We ran MACE-MPA-0 (machine-learned potential) on Lu$_{6}$TaO$_{12}$ (R$\bar{3}$) and found that its lowest optical phonon at the zone centre (negative if imaginary) is 78.51 cm⁻¹.

When Mg$_{2}$FeCu$_{3}$ (R$\bar{3}$m) is calculated with PET-OMat-S (machine-learned potential) (remark: not the ground state), the lowest optical phonon at the zone centre (negative if imaginary) is 108.1 cm⁻¹.